{"compound": "P21/m In6S7(101) on P-6m2 InSe(0001)", "method": "r²SCAN+rVV10 with HSE06 band edges", "valence band step from InSe to In6S7 [eV]": 0.83, "conduction band step from InSe to In6S7 [eV]": 0.43}